formula, space group, method, formation energy [eV per atom]
SrAg3Sb2, C2/m, r²SCAN, -0.36